DFT results

With r2SCAN with HSE06's shift, we obtain for amorphous Ge50In18Te32 (remark: a learned potential made the glass) a RI at 1550 nm of 4.874.
Calculations on amorphous Si71Ca29 oxynitride with 61% N with r2SCAN (remark: a learned potential made the glass) yield a low-frequency dielectric constant of 10.1.
Calculations on Si0.58Al0.15B0.14Sr0.13O0.936N0.526 glass with r2SCAN+rVV10 (remark: a learned potential made the glass) yield a gravimetric density of 2.917 g/cm^3, an elastic modulus of 115 GPa, a mean cation coordination number of 4.26, an average bond length of 1.875 Å and a formation energy of -2.29 eV per atom.
Calculations on 81.7ZrO2-10.7Al2O3-7.7Ta2O5 glass (mol%) with r2SCAN+rVV10 (remark: a learned potential made the glass) yield a gravimetric density of 5.618 g/cm^3, an elastic modulus of 134 GPa, a mean cation coordination number of 6.16, an average bond length of 2.077 Å and a formation energy of -3.50 eV per atom.
Calculations on P12Ga8Se80 glass with r2SCAN+rVV10 (remark: a learned potential made the glass) yield a gravimetric density of 4.081 g/cm^3, an elastic modulus of 15.3 GPa, a mean coordination number (MCN) of 2.36, an average bond length of 2.347 Å and a formation energy of -0.0684 eV per atom.
Calculations on 25.8Al2O3-44SiO2-30.2BaO glass (mol%) with r2SCAN+rVV10 (remark: a learned potential made the glass) yield a gravimetric density of 3.482 g/cm^3, an elastic modulus of 67.7 GPa, a mean cation coordination number of 4.97, an average bond length of 2.134 Å and a formation energy of -3.19 eV per atom.
Calculations on amorphous Hf72Si28 oxide with r2SCAN+rVV10 (remark: a learned potential made the glass) yield a gravimetric density of 7.382 g/cm^3, an elastic modulus of 114 GPa, a mean cation coordination number of 5.71, an average bond length of 2.012 Å and a formation energy of -3.49 eV per atom.
With r2SCAN+rVV10, we obtain for 73.8SiO2-23.6ZrO2-2.6P2O5 glass (mol%) (remark: a learned potential made the glass) a gravimetric density of 2.782 g/cm^3, an elastic modulus of 64.7 GPa, a mean cation coordination number of 4.29, an average bond length of 1.729 Å and a formation energy of -3.06 eV per atom.
With r2SCAN with HSE06's shift, we obtain for Ge47In19Se34 glass (remark: a learned potential made the glass; this method failed a lab check: Tauc gap, between like materials) a theoretical Tauc band gap of 0.492 eV.
Calculations on 95ZrO2-5TiO2 glass (mol%) with r2SCAN (remark: a learned potential made the glass) yield a low-frequency dielectric constant of 25.5.
With r2SCAN, we obtain for amorphous As30Ge29Se41 (remark: a learned potential made the glass) a low-frequency dielectric constant of 13.2.
With r2SCAN with HSE06's shift, we obtain for 55In2O3-23.3ZnO-21.7MgO glass (mol%) (remark: a learned potential made the glass) a RI at 633 nm of 2.102.
With r2SCAN, we obtain for 79.5HfO2-20.5Y2O3 glass (mol%) (remark: a learned potential made the glass) a low-frequency dielectric constant of 18.9.
Calculations on Ge37As21Se42 glass with r2SCAN with HSE06's shift (remark: a learned potential made the glass; this method failed a lab check: Tauc gap, between like materials) yield a theoretical Tauc band gap of 0.952 eV.
Calculations on 64ZrO2·36HfO2 glass with r2SCAN with HSE06's shift (remark: a learned potential made the glass) yield a theoretical Tauc band gap of 5.04 eV and a RI at 633 nm of 2.157.
With r2SCAN+rVV10, we obtain for amorphous In59Al32Zn9 oxide (remark: a learned potential made the glass) a gravimetric density of 5.686 g/cm^3, an elastic modulus of 107 GPa, a mean cation coordination number of 5.10, an average bond length of 2.048 Å and a formation energy of -2.22 eV per atom.
Calculations on Si0.95B0.05O0.573N0.935 glass with r2SCAN+rVV10 (remark: a learned potential made the glass) yield a gravimetric density of 2.781 g/cm^3, an elastic modulus of 181 GPa, a mean cation coordination number of 3.95, an average bond length of 1.695 Å and a formation energy of -1.68 eV per atom.
Calculations on Ge32Si16Te52 glass with r2SCAN+rVV10 (remark: a learned potential made the glass) yield a gravimetric density of 5.012 g/cm^3, an elastic modulus of 28.3 GPa, a mean coordination number (MCN) of 2.96, an average bond length of 2.617 Å and a formation energy of 0.0582 eV per atom.
Calculations on amorphous Ge28Te72 with r2SCAN+rVV10 (remark: a learned potential made the glass) yield a gravimetric density of 5.438 g/cm^3, an elastic modulus of 20.8 GPa, a mean coordination number (MCN) of 2.65 and a formation energy of 0.0659 eV per atom.
Calculations on Sb38Ag6Se36Te20 glass with r2SCAN with HSE06's shift (remark: a learned potential made the glass) yield a RI at 1550 nm of 4.007.
Calculations on 77Ta2O5-23BaO glass (mol%) with r2SCAN+rVV10 (remark: a learned potential made the glass) yield a gravimetric density of 7.471 g/cm^3, an elastic modulus of 90.8 GPa, a mean cation coordination number of 6.09, an average bond length of 2.117 Å and a formation energy of -3.09 eV per atom.
With r2SCAN with HSE06's shift, we obtain for 58.7Ga2O3-41.3SnO2 glass (mol%) (remark: a learned potential made the glass) a RI at 633 nm of 1.966.
With r2SCAN, we obtain for 78.3HfO2-15.9GeO2-5.8Nb2O5 glass (mol%) (remark: a learned potential made the glass) a low-frequency dielectric constant of 17.9.
With r2SCAN+rVV10, we obtain for amorphous Zr64La36 oxide (remark: a learned potential made the glass) a gravimetric density of 5.742 g/cm^3, an elastic modulus of 114 GPa, a mean cation coordination number of 6.59, an average bond length of 2.270 Å and a formation energy of -3.71 eV per atom.
With r2SCAN+rVV10, we obtain for C58H42 glass (density 2.018 g/cm³) (remark: a learned potential made the glass) an elastic modulus of 167 GPa, a mean coordination number (MCN) of 3.48, an average bond length of 1.486 Å, a formation energy of 0.172 eV per atom and a pressure P of 12 GPa.
With r2SCAN with HSE06's shift, we obtain for 75.8SiO2-24.2B2O3 glass (mol%) (remark: a learned potential made the glass) a theoretical Tauc band gap of 8.44 eV and a RI at 633 nm of 1.474.
With r2SCAN, we obtain for Ni61Nb25Si14 glass (remark: a learned potential made the glass) a gravimetric density of 8.321 g/cm^3, a mean coordination number (MCN) of 12.1, an average bond length of 2.604 Å and a formation energy of -0.275 eV per atom.
Calculations on 61TiO2-39SiO2 glass (mol%) with r2SCAN with HSE06's shift (remark: a learned potential made the glass) yield a theoretical Tauc band gap of 4.36 eV and a RI at 633 nm of 1.959.
Calculations on a-Al40.2Y3O40.9N15.9 with r2SCAN with HSE06's shift (remark: a learned potential made the glass) yield a theoretical Tauc band gap of 4.56 eV and a RI at 633 nm of 1.827.
With r2SCAN with HSE06's shift, we obtain for Y0.31Si0.24Zr0.24Hf0.21O1.435N0.273 glass (remark: a learned potential made the glass) a theoretical Tauc band gap of 4.18 eV and a RI at 633 nm of 2.065.
Calculations on 34.2In2O3-38.9ZnO-26.8SnO2 glass (mol%) with r2SCAN (remark: a learned potential made the glass) yield a low-frequency dielectric constant of 14.6.
Calculations on Ge24Sb12Se64 glass with a learned potential yield a specific mass of 4.379 g/cm^3, a number density of 31.93 atoms/nm³ and an average CN of 2.645.